Simulation summary

Compound & Symmetry & Case & lab value & Theory & Remark & Result \\
\hline
Y$_{2}$ZrRh$_{3}$ & P$\bar{3}$m1 & - & - & N12 & - & DOS near E$_{F}$ (about ±0.2 eV) 0.664 states/eV per atom \\
NbMoPd & P4/nmm & (001) plane strained biaxially by +2% & - & DFT-PBEsol & - & calculated band gap 0.0 eV \\
In$_{2}$B$_{3}$P$_{2}$Sb$_{3}$ & Imm2 & - & - & DFT-PBEsol & - & atomic volume 21 Å^3/atom \\
ordered Ba$_{0.5}$Sr$_{0.5}$CO$_{3}$ & P2$_{1}$/m & - & - & MACE-MPA-0+D3(BJ) (machine-learned potential) & - & Debye temperature (elastic) 329.9 K \\
In4Ga2P3As3 & P3m1 & - & - & rSCAN & doubtful: it includes the strain energy of another functional's geometry & heat of formation -0.4 eV per atom \\
Lu$_{2}$O$_{2}$Te & P$\bar{3}$m1 & (10$\bar{1}$0) plane strained biaxially by -1% & - & DFT-PBEsol & - & E$_{strain}$ 2.377 meV/atom; mean in-plane normal stress in the tension-positive convention -2.213 GPa \\
B2NP & P-4m2 & +1.5% biaxial strain in the (110) plane & - & DFT-r2SCAN & without LO-TO splitting & highest-frequency Γ mode without LO–TO splitting 966 cm⁻¹ \\
Zr$_{3}$Ta$_{2}$AlC$_{2}$ & P3m1 & - & - & HSE03+SOC & - & calculated band gap 0.0 eV \\
Sr4SnTe5 & I4/mmm & - & - & MACE-MPA-0 (machine-learned potential) & - & heat of formation -1.5 eV per atom \\
Cd2MnI6 & P-31m & - & - & PBEsol+DMFT & - & maximum long-time d-shell magnetic moment in the paramagnetic phase 4.868 Bohr magnetons; largest instantaneous d-shell magnetic moment 4.881 Bohr magnetons \\
Zr2CSb & P63/mmc & - & - & DFT-r2SCAN & - & softest optical mode frequency at q = 0 (negative if unstable) 79.46 cm⁻¹ \\
La$_{2}$AlPb & Amm2 & - & - & MACE-MPA-0 (machine-learned potential) & - & atomic volume 32 Å^3/atom \\
AlB$_{4}$N$_{5}$ & I$\bar{4}$m2 & uniaxially strained by -1% along [110] & - & LAK & - & calculated direct gap E$_{g}$,dir 4.747 eV \\
LaHBrI & R3m & at 0.5 gigapascals & - & HSE06+D3 & - & calculated band gap 4.4 eV \\
BaCaPdO$_{4}$ & P2/m & - & - & MACE-MPA-0 (machine-learned potential) & - & K$_{0}$ 78 GPa \\
CaLuLiS$_{3}$ & C2/m & - & - & GAM & doubtful: it includes the strain energy of another functional's geometry & heat of formation -1.5 eV per atom \\
Ti$_{3}$Nb$_{2}$Zn & Cmmm & - & - & DFT-HSE06 & - & DOS near E$_{F}$ (about ±0.2 eV) 0.985 states/eV per atom \\
Mg2HgI6 & C2/m & - & - & DSH & - & calculated band gap 3.0 eV \\
Cs$_{2}$AlVTe$_{4}$ & C2 & - & - & PET-OMat-S (machine-learned potential) & - & heat of formation -0.7 eV per atom \\
SrCaLa4In2N2 & I4/mmm & - & - & DFT-PBEsol & doubtful: the cell and its end members may not have kept one structure & energy of mixing ΔE$_{mix}$ (reference states: SrLa$_{2}$InN and CaLa$_{2}$InN, both in space group P4/mmm) 1.934 meV/atom \\
Ca$_{2}$MgPAs & Cmc2$_{1}$ & (010) plane strained biaxially by +0.8% & - & DFT-PBEsol & - & static dielectric constant κ 16 \\
SiO$_{2}$ (silicon(IV) oxide) & I$\bar{4}$2d & - & SiO2 (amorphous): band gap 8.9 eV (approximate) & DFT-PBEsol & - & calculated band gap 5.8 eV \\
Mg$_{2}$Pb$_{3}$S$_{5}$ & R$\bar{3}$m & uniaxially strained by -2% along [1$\bar{1}$00] & - & DFT-r2SCAN & - & length of lattice vector a 3.926 Å; lattice constant c 50.47 Å; ρ 6.059 g cm⁻³; average nearest-neighbor distance 2.784 Å; smallest first-neighbour distance of sulfur 2.638 Å; d$_{max}$ from S to its first coordination shell 2.968 Å \\
ordered TaWSe$_{3}$Te$_{0.5}$S$_{0.5}$ & Cm & - & - & PET-OMat-S (machine-learned potential) & doubtful: it includes the strain energy of another functional's geometry & energy of mixing ΔE$_{mix}$ (reference states: TaWSe$_{3}$Te and TaWSe$_{3}$S, both in space group Pm) -0.250 meV/atom \\